[HSE12s] Sr2CuCoSi2 (P-4m2): density of states within about 0.2 eV of the Fermi level = 0.335 states/eV per atom, spin polarisation near the Fermi level = 0.23 %, largest spin moment on one atom = 1.934 μB
[AM05] VNiSi (P63/mmc): density of states within about 0.2 eV of the Fermi level = 0.934 states/eV per atom
[OFR2] Ba2SrNa (P4mm): density of states within about 0.2 eV of the Fermi level = 1.367 states/eV per atom, mean Fermi velocity = 2.076 10⁵ m/s
[MS-B86bl] Fe1 Ir1 Ti1 Zn1 (F-43m, #216): density of states within about 0.2 eV of the Fermi level = 0.841 states/eV per atom, mean Fermi velocity = 2.075 10⁵ m/s, spin polarisation near the Fermi level = -79.26 %, largest spin moment on one atom = 1.461 μB